| Crystal | Space group | Case | Functional | Remark | Result |
|---|---|---|---|---|---|
| NbSe₄W | Cm | lattice parameters set to NbWTe₄ values | HSE06 | - | calculated energy band gap 0.00 eV |
| LaNbS₄ | I4₁/a | - | PBEsol | doubtful | electron band mass 1.43 m_e |
| AlO₄RbSi | I4̄ | - | HSE06 | - | calculated Eg^dir 6.143 eV |
| BaBiHHg | P4/nmm | - | PET-MAD-S 1.6 (machine-learned potential) | - | elastic tensor component C44 19.26 GPa; ν_VRH 0.285; isotropic aggregate VP 2.484 km s⁻¹; aggregate shear-wave velocity VS 1.363 km s⁻¹; Debye temperature from elastic constants 152.9 K |